DFT results

In5Zn [Cmmm] by MACE-MPA-0 (machine-learned potential) (remark: doubtful: it relaxed to a cell whose proportions differ from the given one's by over 8%; without LO-TO splitting) -> highest zone-center phonon 111 cm-1
Bi2 Cu1 Ga3 Te2 [P-4m2] by PBEsol -> shear modulus (Hill average) 21.93 GPa, Young's modulus (Hill average) 57.01 GPa, elastic constant C11 79.67 GPa, elastic constant C12 25.06 GPa, elastic constant C13 37.97 GPa, elastic constant C33 65.74 GPa
Co2NiGe2 [R3m] by RPA@PBEsol (remark: doubtful: it includes the strain energy of another functional's geometry) -> formation energy 0.0 eV/atom
Ba1 Cd1 S2 [R-3m] by HSE06 -> formation energy -1.3 eV/atom
Be1 Cd2 Mg1 Te4 [P-42m] by r2SCAN -> hole mass (harmonic mean over directions) 0.341 m_e, highest zone-centre vibration of the computed cell 388.3 cm⁻¹, energy of mixing from BeCd3Te4 and BeMg3Te4 in the P-43m structure -0.100 meV/atom
InSiS3 [P-31m], +1% biaxial strain in the (0001) plane by HSE06+D3 -> lowest optical phonon at the zone centre (negative if imaginary) 53.72 cm⁻¹
K3 Na1 O10 Se4 [Pm] by SG4 -> theoretical band gap 1.9 eV
TaPd2Al [P4/mmm], -1% biaxial strain in the (001) plane by HISS+SOC -> lowest optical phonon at the zone centre (negative if imaginary) 118.5 cm⁻¹
Ag1 Mg4 Rh1 [P4/mmm] by PET-OMAD-S (machine-learned potential) -> formation energy -0.3 eV/atom
Ni2 Sc3 Zn1 [P4/mmm], -2.4% (100) biaxial strain by PBEsol -> density of states within about 0.2 eV of the Fermi level 0.636 states/eV per atom, energy relative to the unstrained cell 8.930 meV/atom, mean in-plane stress, positive in tension -3.428 GPa
Mg2 Se1 Te1 [P3m1], under 3 GPa pressure by r2SCAN -> change in volume -6.025 %
Ruddlesden-Popper Ba2ZrO4 [I4/mmm], under 6 GPa pressure by B3LYP -> theoretical band gap 5.0 eV
Au2ScF5 [Immm], at 6 GPa by LDA -> density of states within about 0.2 eV of the Fermi level 0.303 states/eV per atom
Cd1 Se1 Te1 Zn1 [P3m1], -4.5% (0001) biaxial strain by PBEsol (remark: without LO-TO splitting) -> highest zone-center phonon 233 cm-1
Cd1 S2 Se2 Zn3 [Amm2] by vdW-DF3-opt1 -> volume 22 Å³/atom
Al1 Ca3 In2 [Cmmm] by PET-MAD-S 1.6 (machine-learned potential) -> lowest optical phonon at the zone centre (negative if imaginary) 32.35 cm⁻¹
Zn5SSe4 [R3m], -1.2% biaxial strain in the (11-20) plane by r2SCAN (remark: without LO-TO splitting) -> highest zone-center phonon 325 cm-1
Hg1 Mg3 S4 [P-43m], +3% (110) biaxial strain by PBEsol+D4 -> lowest optical phonon at the zone centre (negative if imaginary) 55.55 cm⁻¹, mean electronic relative permittivity 5.191, long-wavelength refractive index (mean over directions) 2.278
LiAlS2O8 [C2/m] by r2SCAN+D3(BJ) -> formation energy -2.1 eV/atom
Cd1 O4 Zn3 [R3m], -2.4% (11-20) biaxial strain by SevenNet-l3i5 (machine-learned potential) -> volume 13 Å³/atom
NiAu4Ag [P4/mmm] by EAM (force field) -> elastic constant C44 50.77 GPa, Poisson's ratio (Hill average) 0.393, longitudinal speed of sound in a polycrystal 3.387 km/s, transverse speed of sound in a polycrystal 1.420 km/s, elastic Debye temperature 190.0 K
Ga1 O2 S1 Y1 [P4mm] by DD-RSH-CAM -> theoretical smallest direct gap 4.057 eV
Br5 Cs2 I1 Ti1 [I4mm] by r2SCAN -> hole mass (harmonic mean over directions) 0.948 m_e
AgCu2I4 [P-42m], +2.4% biaxial strain in the (001) plane by HSE06 -> energy relative to the unstrained cell 1.869 meV/atom, mean in-plane stress, positive in tension 0.460 GPa